{"formula": "Ru7Ir", "sg": "P-6m2", "xc": "GGA-PBEsol", "C33 [GPa]": 704.1, "C44 [GPa]": 194.3, "polycrystalline Poisson's ratio ν (Hill average)": 0.252, "longitudinal wave velocity of the polycrystalline aggregate [km/s]": 6.751, "S-wave velocity of the polycrystalline material [km/s]": 3.885, "Debye temperature from elastic constants [K]": 540.7}
{"formula": "SrRh2B2N", "sg": "I4/mmm", "xc": "optPBE-vdW", "C33 [GPa]": 309.8, "C44 [GPa]": 71.53, "polycrystalline Poisson's ratio ν (Hill average)": 0.324, "longitudinal wave velocity of the polycrystalline aggregate [km/s]": 6.059, "S-wave velocity of the polycrystalline material [km/s]": 3.094, "Debye temperature from elastic constants [K]": 440.3}